Q: What does Eliashberg theory (on r2SCAN's linear response, with PBEsol's spin-orbit correction) give for HfNbN (P4/mmm) (spin-orbit: if heavy)?
A: The coherence length without defects in r2SCAN, with any correction for spin-orbit coupling is 101 nm, the spread of the superconducting gap over the Fermi surface in r2SCAN, with any correction for spin-orbit coupling is 59 % and the product of λ and the phonons' mean square energy in r2SCAN, with any correction for spin-orbit coupling is 393 meV².

Q: What does r²SCAN give for Fe8Os5Ir3Al31 (Pmm2)?
A: The shear modulus is 127 GPa and the Young's modulus is 308 GPa.